First-principles data

We ran HSE on Ga3BAs4 [P-4m2] (on the lattice of Ga3BP4) (remark: without LO-TO splitting) and found that its top zone-centre optical mode is 657 cm⁻¹.
We ran r²SCAN on AuAgRuV [Pmmm] (remark: doubtful; without LO-TO splitting) and found that its top zone-centre optical mode is 217 cm⁻¹.
We ran r²SCAN on Sn₅GeSi₄C₂ [Cm] (+2% (001) biaxial strain) (remark: without LO-TO splitting) and found that its top zone-centre optical mode is 759 cm⁻¹.
We ran PET-OMat-S (machine-learned potential) on GaIn₂Sc₂N₅ [C2/m] (remark: without LO-TO splitting) and found that its top zone-centre optical mode is 575 cm⁻¹.
When Zn₂PdCa₂ [Immm] is calculated with GGA-PBEsol (remark: without LO-TO splitting), the top zone-centre optical mode is 228 cm⁻¹.
We ran GFN1-xTB (tight binding) on Ge5Si3 [Pm] (+3.6% biaxial strain in the (001) plane) (remark: without LO-TO splitting) and found that its top zone-centre optical mode is 312 cm⁻¹.
When Bi₂S₂Te [C2/m] ([100] axis strained uniaxially by +1.5%) is calculated with HSE06+D3(BJ) (remark: without LO-TO splitting), the top zone-centre optical mode is 254 cm⁻¹.
We ran GGA-PBEsol on CdZr₂ [P6₃/mmc] (at the lattice parameters of Zr₂In) (remark: without LO-TO splitting) and found that its top zone-centre optical mode is 175 cm⁻¹.
When AlSiCN [P3m1] (-2.4% (0001) biaxial strain) is calculated with GGA-PBEsol (remark: without LO-TO splitting), the top zone-centre optical mode is 844 cm⁻¹.
We ran PET-MAD-S 1.6+D3(BJ) (machine-learned potential) on Zn₂CdMgS₄ [P4̄2m] (remark: without LO-TO splitting) and found that its top zone-centre optical mode is 367 cm⁻¹.
When TaWMo4 [Cmmm] (-3% biaxial strain in the (010) plane) is calculated with HSE (remark: without LO-TO splitting), the top zone-centre optical mode is 302 cm⁻¹.
When ZnCdSi₂SbP₃ [P1] is calculated with MACE-MPA-0 (machine-learned potential) (remark: without LO-TO splitting), the top zone-centre optical mode is 415 cm⁻¹.
When AlPSe4 [I-4] is calculated with GGA-PBEsol (remark: without LO-TO splitting), the top zone-centre optical mode is 421 cm⁻¹.
When GaAlS2Se [Cm] (+1% biaxial strain in the (100) plane, other dimensions held) is calculated with PET-OMAD-S (machine-learned potential) (remark: without LO-TO splitting), the top zone-centre optical mode is 480 cm⁻¹.
When VHfC [Fmmm] is calculated with GGA-PBEsol (remark: without LO-TO splitting), the top zone-centre optical mode is 594 cm⁻¹.
When Au6As2O6SeS [R3] is calculated with GGA-PBEsol (remark: without LO-TO splitting), the top zone-centre optical mode is 1042 cm⁻¹.
When In₄As₂PSb [I4̄] is calculated with GGA-PBEsol (remark: without LO-TO splitting), the top zone-centre optical mode is 293 cm⁻¹.
When Z-phase CrTaN (ε_biax = +1% in the (100) plane, all other strains zero) is calculated with r²SCAN (remark: without LO-TO splitting), the top zone-centre optical mode is 570 cm⁻¹.
We ran PET-OMat-S (machine-learned potential) on GaNaAs [C2/m] (-1% (001) biaxial strain) (remark: without LO-TO splitting) and found that its top zone-centre optical mode is 244 cm⁻¹.
When Mg₆SO₃Se₂ [P1] (+3% (100) biaxial strain) is calculated with GGA-PBEsol (remark: without LO-TO splitting), the top zone-centre optical mode is 522 cm⁻¹.
We ran GGA-PBEsol on Bi₂CdK₂Rb₂ [R3̄m] (remark: without LO-TO splitting) and found that its top zone-centre optical mode is 191 cm⁻¹.
We ran HSE on ZnRu₂Y₂ [Immm] (+3.6% shear, axes [010] and [100]) (remark: without LO-TO splitting) and found that its top zone-centre optical mode is 208 cm⁻¹.
We ran GGA-PBEsol on RuNbTi [I4mm] (remark: without LO-TO splitting) and found that its top zone-centre optical mode is 308 cm⁻¹.
When Ca₂RbO₆At [R3̄] (at the lattice parameters of RbSr₂O₆At) is calculated with r²SCAN (remark: without LO-TO splitting), the top zone-centre optical mode is 651 cm⁻¹.